Simulation summary

compound & theory & remark & inter-sample standard deviation of the +1/-1 thermodynamic charge transition level, between the lowest-energy sites of each charge state [eV] \\
\hline
interstitial H in amorphous In-Ga-Sn oxide (In:Ga:Sn = 4:1:1) & HSE06 (relaxed in HSE06) & a learned potential made the glass; not checked against measurements; the RPA puts such levels lower in energy; some of its traps are shallow in r2SCAN, and may ionise in a larger cell & 0.25 \\